Task: estimate the DFT (PBEsol) result for the band of the symmetric C-H stretch of CH3 bonded to Si (2 modes per cell) at the reacting site after the step O-H* + O-SiMe2(NMe2)* → (O)2SiMe2* + HNMe2 (earlier: SiMe2(NMe2)2 binds at O-H and loses NMe2 as HNMe2) on a-SiO2 with 4.1 surface OH sites per nm² (cell area 1.5 nm²) (remark: not checked against measurements; one small patch, and a learned potential made the glass; the product may have lower forms; rough, from few k-points).
Answer: IIR per cell (in-plane, x + y) 3.9 km/mol

Task: estimate the DFT (PBEsol) result for the band of the rock of GeH3 bonded to Si (mixed with the motion of the slab's own bonds; 2 modes per cell) at the reacting site after the step GeH4(g) → GeH3* + H* (at two neighbouring top atoms (bare Si and bare Si)) on Si(111) slab with H atoms on the remaining surface sites (cell area 1.2 nm²) (remark: not checked against measurements; the product may have lower forms; less sure, as it couples to atoms that were held; rough, from few k-points).
Answer: IIR per cell (in-plane, x + y) 11 km/mol